DFT results

Formula; Symmetry; Case; Method; Remark; Result
Co; P63/mmc; Sc on Co's site at the basal ⟨a⟩ edge dislocation, Burgers vector 1/3⟨11-20⟩, line along ⟨1-100⟩, glide plane (0001), one defect per 8.7 Å of line; RPBE; -; "nearest-neighbor distance of Sc in the bulk 2.61 Å; Lowdin charge of Sc, bulk 0.00 e; Hirshfeld magnetic moment of Sc in the bulk 0.35 μ_B"
excess Sc atom in non-crystalline Si3N4; -; charge state +2, averaged over the lowest-energy site in each cell; r2SCAN; "this method missed its lab check; a learned potential made the glass; the guest binds to a flaw of the glass in some cells; an electronic state is unsure"; nearest-neighbor distance of Sc 2.06 Å
SiC; F-43m; Sc on Si's site at the antiphase boundary on (110), after sliding sideways from the ideal structure, charge -1; r2SCAN; -; "nearest-neighbour distance of Sc at the site closest to the fault plane 2.092 Å; distance between Sc and its closest neighboring atom, far from the fault 2.102 Å"
wolfram; Im-3m, no. 229; substitutional Sc on the W site at the 1/2⟨111⟩ edge dislocation, b = 1/2⟨111⟩, line direction ⟨112⟩, slip plane (110), defect spacing of 7.7 Å along the line; PBEsol; -; "shortest interatomic distance to Sc at the core 2.77 Å; Löwdin charge on Sc at the dislocation core 0.27 e; separation between the most favourable binding site and the centre of the dislocation core 1.7 Å; excess Voronoi cell volume at its preferred segregation site in the solute-free core 16.7 %"